First-principles data

Compound & Symmetry & System & Method & Result \\
\hline
Pt$_3$SrO$_6$ & Cmmm & - & DFT-HSE06 & calculated E$_g$^dir 0.95 eV \\
Ru$_3$Ni$_{17}$La$_4$ & P-62m & - & DFT-r2SCAN & formation energy from the elements -0.17 eV per atom \\
WSeS & Pm & - & vdW-DF3-opt2 & formation energy from the elements -0.73 eV per atom \\
triclinic ErMo15C8 & P1 & - & DFT-r2SCAN & formation energy from the elements -0.14 eV per atom \\
W$_2$VTiC$_4$ & R-3m & - & DFT-r2SCAN & bulk elastic modulus 332 GPa \\
perovskite potassium trifluorozincate & Pm-3m & - & DFT-PBEsol & magnetization M 0.00 μB per atom \\
RuCu2Al2 & I4/mmm & - & DFT-r2SCAN & bulk elastic modulus 172 GPa \\
ZrTiSi & I4/mmm & - & DFT-r2SCAN & calculated density 5.22 g/cm3; atomisation energy per atom 5.84 eV per atom; N(E$_F$) 0.505 per eV per atom \\
LaHfO3F & Pc & - & DFT-r2SCAN & calculated E$_g$^dir 5.26 eV \\
Sc$_4$RbS$_6$ & C2/m & - & DFT-r2SCAN & formation energy from the elements -2.15 eV per atom \\
BeSiP$_2$ & I-42d & (102) facet & DFT-r2SCAN & surface formation energy 1.27 J/m^2 \\
AlGdLi$_2$O$_4$ & I-42m & - & DFT-HSE06 & calculated E$_g$^dir 6.75 eV; calculated density 5.23 g/cm3; energy relative to competing phases 52 meV per atom \\
Ac2MgHfTe6 & P21/c & (101) surface & r²SCAN+rVV10 & surface formation energy 0.64 J/m^2 \\
Ba6IrGa2 & P-62m & (10-10) surface & DFT-r2SCAN & vacuum work function 2.07 eV \\
Zn$_3$Li$_6$N$_4$ & P-3m1 & - & DFT-r2SCAN & shear modulus G 64 GPa; modulus of elasticity in tension 158 GPa \\
weberite-type TaLa$_3$O$_7$ & - & - & r²SCAN+rVV10, without spin-orbit coupling, averaged at 300 K, over all directions & direction-averaged hole mass 2.22 m_e \\